Computed values

With RPBE, we obtain for Cl at the asymmetric 61.9° grain boundary (1 -5 5)/(-7 -1 1) (Σ17) in fluorite CoSi2 (minimum-energy arrangement found, solute density 3.96 atoms nm⁻²) (remark: not checked against measurements; the solute changed the boundary's structure; counted from an added atom in the bulk, though it's lower there on a host's site; a lower structure may exist) a segregation energy from an interstitial site in bulk CoSi2 (negative if bound) (mean per solute atom) of -2.32 eV.